| crystal | space group | system | theory | remark | formation energy [eV] |
|---|---|---|---|---|---|
| hexagonal GeLaNi | P6_3/mmc | neutral vacant lanthanum site (Va_La), 24-atom cell, from the pure elements | OFR2 | doubtful: it includes the strain energy of another functional's geometry | 4.69 |
| triclinic Cu3Ge5K2O14 | P-1 | neutral vacant oxygen site (Va_O) (site 6 of 7), 48-atom cell, from the pure elements | TM | doubtful: it includes the strain energy of another functional's geometry | 3.02 |
| monoclinic HgNaSe | C2/m | neutral vacant mercury site (Va_Hg), 24-atom cell, from the pure elements | TM | doubtful: it includes the strain energy of another functional's geometry | 0.89 |
| tetragonal Au12Cu3Zn | P4/mmm | neutral vacant copper site (Va_Cu) (site 2 of 2), 32-atom cell, from the pure elements | GGA-PBEsol | - | 0.40 |
| Mn3FeSi4 | R3 | neutral Si vacancy (next to 1 Fe, 6 Mn and 6 Si), 32-atom cell, from the pure elements | rSCAN | doubtful: it includes the strain energy of another functional's geometry | 1.92 |
| PtNi2Sn4 | R-3m | neutral Pt-on-Sn antisite (10-fold site), 28-atom cell, from the pure elements | PET-MAD-S 1.6 (machine-learned potential) | - | 0.14 |
| Rh8Pt3 | C2/m | neutral Rh vacancy (site 1 of 4), 33-atom cell, Rh-rich | GGA-PBEsol | - | 1.50 |
| Be4CoAl | F-43m | neutral Co vacancy, 48-atom cell, from the pure elements | GGA-PBEsol | - | 4.24 |
| NaCeSe2 | R-3m | neutral Na vacancy, 28-atom cell, from the pure elements | r²SCAN | doubtful: it includes the strain energy of another functional's geometry | 2.23 |
| hexagonal GeHf2Sb | P6_3/mmc | neutral germanium antisite on the hafnium site (Ge_Hf), 32-atom cell, from the pure elements | GGA-PBEsol | doubtful | 3.02 |
| tetragonal AgAl7La2 | P-4m2 | neutral lanthanum antisite on the aluminum site (La_Al) (site 2 of 5), 40-atom cell, from the pure elements | HSE | doubtful: it includes the strain energy of another functional's geometry | 2.32 |
| tetragonal AgPdZr4 | P4/mmm | neutral vacant zirconium site (Va_Zr) (13-fold site), 24-atom cell, from the pure elements | r²SCAN+D3(BJ) | - | 3.31 |
| orthorhombic SbSc5Si2 | Fmmm | neutral silicon antisite on the antimony site (Si_Sb), 32-atom cell, from the pure elements | r²SCAN+SOC | doubtful: it includes the strain energy of another functional's geometry | 0.73 |
| triclinic S5V3 | P1 | neutral vacant sulfur site (Va_S) (site 1 of 10), 32-atom cell, V-rich | PET-OMat-S (machine-learned potential) | - | 1.18 |
| Ag12Zn3Ga | P4/mmm | neutral Zn vacancy (site 2 of 2), 32-atom cell, from the pure elements | GGA-PBEsol | - | 0.89 |
| trigonal C3Hf2Zr | P-3m1 | neutral vacant carbon site (Va_C) (site 3 of 4), 36-atom cell, from the pure elements | PET-OMAD-S (machine-learned potential) | - | 1.19 |
| rhombohedral Br6MnNa2Sn | R3 | neutral bromine antisite on the tin site (Br_Sn), 40-atom cell, from the pure elements | r²SCAN | doubtful | 3.20 |
| monoclinic Mo3S6Se2V | Cm | neutral vanadium antisite on the molybdenum site (next to 6 S), 24-atom cell, from the pure elements | r²SCAN+D3(BJ) | - | -0.12 |
| tetragonal As4BeMgSi2 | I-4 | neutral vacant silicon site (Va_Si) (site 2 of 2), 64-atom cell, from the pure elements | optB88-vdW | doubtful: it includes the strain energy of another functional's geometry | 3.29 |
| tetragonal Cu4Ni3 | I4/mmm | neutral hydrogen at an interstitial site (H_i), 35-atom cell, Cu-rich | GGA-PBEsol | - | -0.24 |
| Zr3SeTe5 | P3m1 | neutral H interstitial, 36-atom cell, from the pure elements | HSE06+D3(BJ) | doubtful: it includes the strain energy of another functional's geometry | 0.96 |
| Y2Au4ZnGa3 | P-4m2 | neutral Ga vacancy (5-fold site), 30-atom cell, from the pure elements | GGA-PBEsol | - | 1.19 |
| rhombohedral Pd4Rh | R-3m | neutral vacant palladium site (Va_Pd) (next to 9 Pd and 3 Rh), 35-atom cell, Pd-rich | GGA-PBEsol | - | 1.44 |
| PbCd3Se2Te2 | Pm | neutral Te vacancy (next to 4 Cd), 32-atom cell, from the pure elements | vdW-DF-cx | doubtful: it includes the strain energy of another functional's geometry | 2.98 |